{"formula": "amorphous Si63Al37 oxynitride with 48% N", "xc": "r2SCAN", "remark": "a learned potential made the glass", "static dielectric constant": 8.02}
{"formula": "amorphous Zn74Al18Sn8 oxide", "xc": "r2SCAN", "remark": "a learned potential made the glass", "static dielectric constant": 11.7}
{"formula": "glassy La0.66Al0.34OxNy (N/(N+O) = 0.16)", "xc": "r2SCAN", "remark": "a learned potential made the glass", "static dielectric constant": 21.4}
{"formula": "glassy Hf0.27Ta0.27La0.22Te0.24O2.025", "xc": "r2SCAN", "remark": "a learned potential made the glass", "static dielectric constant": 18.4}